* zircon-type HfO4Si, cobalt incorporated on the hafnium sublattice (Co(Hf)), charge 0, spin 5/2, about Cs symmetry, nucleus: Co with 6 O at 1.98 to 2.12 Å, part of the defect and with the most spin: DD-PBE0 on HSE06 geometries (remark: not checked against measurements) cobalt-59 electric quadrupole coupling constant eQV_zz/h 197 MHz
* bare Co(0001), surface Co atom (bonded to 9 Co, and to Ti of the adsorbate; 0.2 Å below the adsorbate-free surface's top heavy atom) beside intact adsorbed TiCl4, coverage 1.19 per nm²: r2SCAN+rVV10 minimum Co–Co bond length 2.29 angstrom, longest Co–Co bond 2.52 angstrom, bond length between surface Co and adsorbate Ti 2.13 angstrom
* amorphous Ga-Zn-O with Ga:Zn = 5:1, O atom (bonded to 3 Ga; 2.53 Å from the defect) at interstitial H (charge -1; as H on metal; nearest metals Ga at 1.6 Å, Ga at 1.6 Å, Ga at 2.9 Å, Ga at 3.0 Å and Ga at 3.3 Å): HSE06 on r2SCAN geometries (remark: such values missed their lab check; a learned potential made the glass; usually not the lowest form at this charge) C_Q(¹⁷O) 5.44 MHz
* alpha-quartz O2Si (P3_221), vacancy–sulfur defect pair (V(Si)–S(O)), charge -1, spin 1/2, about C1 symmetry, nucleus: Si with 4 O at 1.62 to 1.83 Å and 1 S at 2.26 Å, 2.26 Å from the atom with the most spin: HSE06 (remark: this charge is never the stable one; the isotropic part lacks core polarization) ²⁹Si principal hyperfine coupling constant (smallest in magnitude) 15.0 MHz, ²⁹Si principal hyperfine coupling constant (intermediate in magnitude) 17.7 MHz, largest-magnitude principal component of A(²⁹Si) 18.9 MHz
* beta-Ga2O3 (C2/m), Ca on Ga's site next to a vacancy of O, charge +2, spin 1/2, on the Ga site with 4 O at a mean 1.84 Å and the O site with 3 Ga at a mean 1.91 Å, about C1 symmetry, nucleus: Ca with 5 O at 2.10 to 2.71 Å, part of the defect, 2.34 Å from the atom with the most spin: DD-PBE0 on HSE06 geometries ⁴³Ca quadrupolar coupling constant CQ 3.69 MHz, net unpaired spin inside the atomic Voronoi polyhedron -0.004 electrons
* MoO2Cl2(ads) → MoOCl2(ads) + O(ads) on Mo(321) at a Cl precoverage of 7.2 nm⁻², 1.11 nm² cell: rev-vdW-DF2 (remark: this method missed its lab check on clean surfaces' barriers; the layer rearranges into a higher form than its reference, and a lower one may exist) activation energy from the adsorbed reactant 0.50 eV, transition-state energy referenced to the vapour-phase reactant -2.91 eV, change in transition-state energy from the clean surface, with both energies relative to the gas 2.98 eV
* ZrO2 (P21/c), baddeleyite structure, axes a < b < c, β = 99°, in shear on (110) along [001], other stresses relaxed: RPBE (remark: the same calculation in r2SCAN missed its lab check) theoretical shear strength at the first true-stress peak 5.15 GPa
* C(CHCHO)CHCHCHCH ring adsorbed on Rh(100): detailed balance with unit sticking on rev-vdW-DF2 (remark: this method missed its lab check on binding energies) log₁₀ of the desorption rate coefficient in s⁻¹ at 200 °C -32.2, log₁₀ of the desorption rate coefficient in s⁻¹ at 300 °C -23.1, log₁₀ of the desorption rate coefficient in s⁻¹ at 400 °C -16.8
* an O vacancy with added 2 H near the interface of La-doped HfO2/SiO2 on Si(001), 0.2 Å into the amorphous HfO2 from interface 2, the first interface of SiO2 with HfO2: r²SCAN (remark: one site in one model; includes a wider rearrangement of the stack; a lower structure may be missing; the passivant doesn't stay bonded at the defect; its depth differs with its charge; not checked against measurements) binding energy w.r.t. 2 gas-phase H atoms (positive when bound), Fermi level at the valence band edge of Si 4.43 eV
* Si(100)-(2×1):H surface (one H per dimer atom) after substitution of I for H at 1.7 sites/nm², recoil ejection of SiI from the surface, kick along the outward normal to the group SiI as a whole, which has 3 Si-Si bonds to the surface and whose Si lies 2.28 Å below the highest atom, 1.18 nm² cell at 0 K: RPBE on r2SCAN geometries (remark: the same calculation in r2SCAN missed its lab check on differences between elements' cohesive energies) frozen-geometry removal energy E_rem of neutral SiI 5.64 eV
* the aqueous cleavage of the Ti-O bond of Ti(OSiH3)2(OH)-OSiH3 (a cluster model of a silicate of Ti) by HCl, 3 further explicit waters, etchant at 1 mol/L, its parts already together, a path on which the metal first binds the new group: PBE0-D3(BJ)/SMD//B3LYP-D4 (remark: this method missed its lab check; includes the metal's uptake of water; the metal may hold too few waters; forms with a further bridge, which can be much lower, were left out) reactant-complex free energy at 25 °C, referenced to the free reactants -11.7 kJ mol⁻¹, free energy of the Ti–Cl bond-forming transition state TS1 relative to the isolated reactants at 25 °C 36.5 kJ mol⁻¹, ΔG(INT) relative to isolated reactants (bond unbroken, new metal-bound group other than H₂O, T = 25 °C) 14.6 kJ mol⁻¹, Gibbs energy of the Ti–O cleavage transition state (TS2) at 25 °C measured from the reactants at infinite separation 36.7 kJ mol⁻¹, Gibbs free energy change from the separated reactants to the product complex at 25 °C 18.2 kJ mol⁻¹
* product complex for the gas-phase protonolysis reaction HfH2(CH3O)2 + H2 → HfH3(CH3O) + CH3OH, singlet: PBE0-D3(BJ)//ωB97X-D3(BJ) (remark: not checked against measurements) enthalpy change from the free reactants at 298 K 108.5 kJ mol⁻¹
* amorphous In-Ga-Zn-O (In:Ga:Zn = 3:1:1), O atom (bonded to 3 In; to 4 In without the defect; 1.47 Å from the defect) at an O vacancy (charge +2; the missing O was bonded to 4 In; nearest metals In at 2.2 Å, In at 2.5 Å, In at 2.6 Å, In at 2.7 Å and In at 3.1 Å): r²SCAN (remark: such values missed their lab check; a learned potential made the glass) C_Q(¹⁷O) -2.45 MHz, quadrupolar asymmetry parameter ηQ 0.61
* Mo2C (Pbcn), Sn migration by the vacancy mechanism, on Mo's site, paired with a vacancy of Mo, axes a < c < b: optB86b-vdW on r2SCAN geometries (remark: not checked against measurements; activation energies built on it missed their lab check) migration barrier in all three dimensions 3.95 eV, highest transition-state energy among the impurity hops, referenced to the ground-state impurity–vacancy complex 2.33 eV
* 3C-CSi (F-43m), carbon–aluminum defect pair (C(Si)–Al(Si)), 3C polytype, charge 0, spin 1/2, about Cs symmetry, nucleus: C with 3 Si at 1.85 to 1.87 Å and 1 Al at 1.95 Å, 3.27 Å from the atom with the most spin, mean of 2 alike: r2SCAN on HSE06 geometries (remark: in a test radical the isotropic part was over 25% off the all-electron value) A_iso(¹³C) 10.1 MHz, dipolar ¹³C hyperfine coupling constant T (A∥ = a_iso + 2T) 5.95 MHz
* D1a Ni4W: PBEsol + Boltzmann transport (remark: the same calculation in r2SCAN missed its lab check) phonon-limited electrical resistivity along a at 295 K 31.8 μΩ cm, ρph along the c axis at 295 K 19.1 μΩ cm, directionally averaged electron-phonon resistivity at 295 K 26.0 μΩ cm
* AlN, oxygen–hafnium defect pair (O(N)–Hf(Al)), charge +1, spin 1/2, about C1 symmetry, nucleus: Al with 4 N at 1.88 to 1.90 Å, 5.32 Å from the atom with the most spin: DD-PBE0 on HSE06 geometries (remark: the isotropic part lacks core polarization) ²⁷Al Fermi contact coupling A_iso 25.2 MHz, ²⁷Al anisotropic hyperfine constant b (A∥ = a + 2b) 1.68 MHz
* the reaction RuCl4* → RuCl3* + Cl* on Al/Ru-terminated RuAl(110): rev-vdW-DF2 (remark: this method puts whole depositions too far uphill) reaction energy with each species adsorbed separately 0.30 eV
* MoSi2 (I4/mmm), (001) cleavage through a layer of substitutional As on Si sites, C11b structure, 2.44 As per nm² or 1 per 4 primitive cells of the plane, neutral cell, cut between atomic planes 1.33 Å apart, with Si outermost on both sides: r²SCAN rigid decohesion energy at an opening of 2.2 Å 4.095 J m⁻², rigid separation energy in the large-separation limit 4.408 J m⁻²
* Ti-doped monoclinic Hf0.5Zr0.5O2 (P21/c) with 12.5% of cation sites substituted, clamped to the polar phase's (001) plane at -2% biaxial strain, in its own lowest orientation, one quasi-random Hf14Zr14Ti4O64 cell: r2SCAN+rVV10 effective coordination number of Ti 6.0, average bond distance of Ti to its bonded neighbors 2.003 angstrom, effective coordination number of Hf 6.7, average bond distance of Hf to its bonded neighbors 2.108 angstrom, effective coordination number of Zr 6.6, average bond distance of Zr to its bonded neighbors 2.117 angstrom
* Ge (Fd-3m), Pt on Ge's site at the 90° Shockley partial, Burgers vector 1/6⟨112⟩, line along ⟨110⟩, glide plane (111), core structure: glide set, with the double-period reconstruction, one defect per 16.1 Å of line: HSE06 on r2SCAN geometries (remark: not checked against measurements; an electronic state is unsure) thermodynamically stable defect charge state at the core, midgap Fermi level -2 e, stable q (bulk site, EF − EV = Eg/2) 0.00 e, (0/-2) transition level above the bulk valence band maximum for the defect at the dislocation core 0.32 eV, +1/0 charge-state transition energy in the bulk crystal, away from the dislocation, referenced to the bulk valence band edge 0.08 eV, 0/-1 charge-state transition energy in the bulk crystal, away from the dislocation, referenced to the bulk valence band edge 0.47 eV, -1/-2 charge-state transition energy in the bulk crystal, away from the dislocation, referenced to the bulk valence band edge 0.67 eV
* the reaction CH3CH(CH3)NC(CH3)NC(CH3)CH3* → CH3CH(CH3)NC(CH3)N* + CH3CCH3* on Al/Cu-terminated θ-CuAl2(101): harmonic transition-state theory on optB88-vdW//rev-vdW-DF2 (remark: the same calculation in rev-vdW-DF2 missed its lab check on barriers) log10 of the forward rate constant in s⁻¹ at 200 °C 5.4, log10 of the forward rate constant in s⁻¹ at 300 °C 6.9, log10 of the forward rate constant in s⁻¹ at 400 °C 8.0, log10 kb (s⁻¹ per site, unit coverages) at 300 °C 3.8, common logarithm of the reaction probability per molecule striking the surface from the gas at 300 °C 0.0
* amorphous In-Ga-O with In:Ga = 1:5, Ga atom (bonded to 5 O; 3.78 Å from the defect) at an O vacancy holding two H (charge +2; as one H on metal and a hydroxyl; the missing O was bonded to 3 Ga; nearest metals Ga at 1.9 Å, Ga at 1.9 Å, Ga at 3.1 Å, Ga at 3.8 Å and Ga at 3.9 Å): LAK on r2SCAN geometries (remark: such values missed their lab check; a learned potential made the glass) C_Q(⁷¹Ga) 10.8 MHz
* isolated cobalt adatom on the (110) surface of copper subjected to 1.5% tensile biaxial strain: PBEsol (remark: not checked against measurements; the adatom is metastable, as it's lower once it enters or rearranges the surface) lowest hopping diffusion barrier 0.344 eV, Ea for hopping along the second-fastest diffusion direction 1.660 eV, activation energy for adatom exchange with a surface atom 0.389 eV